First-principles data

[PET-MAD-S 1.6 (machine-learned potential)] SnTiBa₂O₆ (P4/mmm), -0.8% (100) biaxial strain: cell volume per atom = 13.3 Å³/atom
[optB88-vdW] YGaIn₂N₄ (Pm), external pressure of 3 GPa: me* = 0.12 mₑ
[DFT-PBE] BiTi₃ (P6₃/mmc), +2% (0001) biaxial strain: cell volume per atom = 19.3 Å³/atom
[rigid-ion Morse (force field)] ordered Ba₀.₅Sr₀.₅ZrO₃ (Pmm2), +1.5% (001) biaxial strain, out-of-plane dimension fixed (remark: doubtful): strain energy = 8.927 meV atom⁻¹, mean in-plane normal stress in the tension-positive convention = 6.240 GPa